{"formula": "zinc-blende BP", "sg": "F-43m", "case": "+3% uniaxial strain along [111], other dimensions held", "xc": "GGA-PBE", "energy relative to the unstrained cell [meV/atom]": 12.78, "uniaxial stress, positive in tension [GPa]": 11.27}
{"formula": "Co₇PtGe₇Si", "sg": "Cm", "case": "-1% biaxial strain in the (010) plane", "xc": "GGA-PBEsol", "energy relative to the unstrained cell [meV/atom]": 1.601, "mean in-plane stress, positive in tension [GPa]": -1.845}
{"formula": "NiRuGe₂", "sg": "P2₁/m", "case": "-2.4% biaxial strain in the (001) plane", "xc": "PET-MAD-S 1.6 (machine-learned potential)", "energy relative to the unstrained cell [meV/atom]": 12.38, "mean in-plane stress, positive in tension [GPa]": -5.986}
{"formula": "ZnMgO₂", "sg": "P4/mmm", "case": "-0.8% uniaxial strain along [110]", "xc": "PET-OMAD-S+D3(BJ) (machine-learned potential)", "energy relative to the unstrained cell [meV/atom]": 0.443, "uniaxial stress, positive in tension [GPa]": -1.907}
{"formula": "MoTiN₂", "sg": "P-6m2", "case": "+2.4% uniaxial strain along [1-100], other dimensions held", "xc": "PET-OMat-S (machine-learned potential)", "energy relative to the unstrained cell [meV/atom]": 8.324, "uniaxial stress, positive in tension [GPa]": 11.06}
{"formula": "InCuSe₂", "sg": "Pmn2₁", "case": "+2% biaxial strain in the (010) plane", "xc": "SevenNet-l3i5 (machine-learned potential)", "energy relative to the unstrained cell [meV/atom]": 5.156, "mean in-plane stress, positive in tension [GPa]": 1.623}
{"formula": "Ta₂BaLi₂O₇", "sg": "I4/mmm", "case": "-0.75% uniaxial strain along [110]", "xc": "PET-OMat-S (machine-learned potential)", "energy relative to the unstrained cell [meV/atom]": 0.510, "uniaxial stress, positive in tension [GPa]": -1.761}
{"formula": "CdBa₂B₆O₁₂", "sg": "R-3", "case": "+4.5% shear strain between [1-100] and [0001]", "xc": "GGA-PBE", "energy relative to the unstrained cell [meV/atom]": 0.869, "shear stress [GPa]": 0.455}
{"formula": "BaSrTi2O6", "sg": "Fm-3m", "case": "+1.5% biaxial strain in the (001) plane, other dimensions held", "xc": "MACE-MPA-0 (machine-learned potential)", "energy relative to the unstrained cell [meV/atom]": 6.952, "mean in-plane stress, positive in tension [GPa]": 5.611}
{"formula": "NbPS", "sg": "Immm", "case": "+1.5% uniaxial strain along [100], other dimensions held", "xc": "MACE-MPA-0 (machine-learned potential)", "energy relative to the unstrained cell [meV/atom]": 1.976, "uniaxial stress, positive in tension [GPa]": 2.542}
{"formula": "PbCdSSe", "sg": "R3m", "case": "-1% biaxial strain in the (10-10) plane", "xc": "rev-vdW-DF2", "energy relative to the unstrained cell [meV/atom]": 1.416, "mean in-plane stress, positive in tension [GPa]": -0.895}
{"formula": "Al₄NPAs₂", "sg": "Cm", "case": "-1.5% biaxial strain in the (001) plane", "xc": "MACE-MPA-0 (machine-learned potential)", "energy relative to the unstrained cell [meV/atom]": 2.896, "mean in-plane stress, positive in tension [GPa]": -1.663}
{"formula": "WMoCo6", "sg": "P-6m2", "case": "+2% uniaxial strain along [11-20]", "xc": "EAM (force field)", "energy relative to the unstrained cell [meV/atom]": -48.30, "uniaxial stress, positive in tension [GPa]": -9.059}
{"formula": "cubic BiRb₃", "sg": "Fm-3m", "case": "+1.5% uniaxial strain along [111], other dimensions held", "xc": "DFT-LDA", "energy relative to the unstrained cell [meV/atom]": 0.980, "uniaxial stress, positive in tension [GPa]": 0.455}
{"formula": "KLuS2", "sg": "R-3m", "case": "+3% biaxial strain in the (10-10) plane", "xc": "PBEsol+D3(BJ)", "energy relative to the unstrained cell [meV/atom]": 13.81, "mean in-plane stress, positive in tension [GPa]": 3.071}
{"formula": "Zr3Cl4F2", "case": "sheet, +0.75% uniaxial strain in its plane, at right angles to a shortest lattice vector", "xc": "SevenNet-l3i5 (machine-learned potential)", "energy relative to the unstrained cell [meV/atom]": 0.334, "uniaxial stress, positive in tension [N/m]": 0.477}
{"formula": "AlInN2", "sg": "R3m", "case": "+2% biaxial strain in the (0001) plane", "xc": "GGA-PBE", "energy relative to the unstrained cell [meV/atom]": 9.589, "mean in-plane stress, positive in tension [GPa]": 5.995}
{"formula": "high tridymite (SiO₂)", "case": "+2.4% uniaxial strain along [11-20]", "xc": "PET-OMAD-S (machine-learned potential)", "energy relative to the unstrained cell [meV/atom]": 4.334, "uniaxial stress, positive in tension [GPa]": 3.404}
{"formula": "Ba2ZrSnO6", "sg": "P4/mmm", "case": "+3.6% biaxial strain in the (110) plane, other dimensions held", "xc": "rigid-ion Morse (force field)", "energy relative to the unstrained cell [meV/atom]": 41.19, "mean in-plane stress, positive in tension [GPa]": 11.45}
{"formula": "Mo₄S₇Se", "sg": "Cm", "case": "-1.6% biaxial strain in the (100) plane", "xc": "GFN1-xTB (tight binding)", "remark": "doubtful: it relaxed to a cell whose proportions differ from the given one's by over 8%", "energy relative to the unstrained cell [meV/atom]": 5.480, "mean in-plane stress, positive in tension [GPa]": -3.093}
{"formula": "AuAg3", "sg": "Cmmm", "case": "+3.6% shear strain between [010] and [100]", "xc": "EAM (force field)", "energy relative to the unstrained cell [meV/atom]": 3.431, "shear stress [GPa]": 1.816}
{"formula": "MoNbTaSi₆", "sg": "P2", "case": "+1% uniaxial strain along [001]", "xc": "PET-MAD-S 1.6 (machine-learned potential)", "energy relative to the unstrained cell [meV/atom]": 1.423, "uniaxial stress, positive in tension [GPa]": 3.217}
{"formula": "CaCu5-type Cu₅Y", "case": "-0.5% biaxial strain in the (0001) plane", "xc": "DFT-LDA", "energy relative to the unstrained cell [meV/atom]": 0.493, "mean in-plane stress, positive in tension [GPa]": -0.993}
{"formula": "2H delafossite InCuO₂", "case": "+1.6% biaxial strain in the (11-20) plane, other dimensions held", "xc": "GGA-PBEsol", "energy relative to the unstrained cell [meV/atom]": 7.255, "mean in-plane stress, positive in tension [GPa]": 5.396}